Formula, System, Theory, Remark, Initial-state C 1s core-level shift ΔE_B with respect to the perfect crystal for the atom at 3.1 Å from the defect centre [eV], "Mean Si 2p BE shift vs. defect-free bulk in the initial-state approximation (2 atoms 3.1 Å from the defect centre, lower-valued of 2 groups at this distance) [eV]", "Initial-state ΔE_B(Si 2p) w.r.t. perfect crystal (one atom at r = 3.1 Å from defect center, higher-valued of 2 site types at this r) [eV]", "Mean Si 2p BE shift vs. defect-free bulk in the initial-state approximation (2 atoms 3.2 Å from the defect centre, lower-valued of 2 groups at this distance) [eV]", "Initial-state ΔE_B(Si 2p) w.r.t. perfect crystal (one atom at r = 3.2 Å from defect center, higher-valued of 2 site types at this r) [eV]", Initial-state C 1s core-level shift ΔE_B with respect to the perfect crystal for the atom at 3.2 Å from the defect centre [eV]
4H-carborundum, "V_Si–F_i complex, 4H polytype, charge -3, on the Si site with 4 C at 1.88 to 1.89 Å", r2SCAN, such values missed their lab check, -1.10, -1.48, -1.43, -1.60, -1.50, -0.88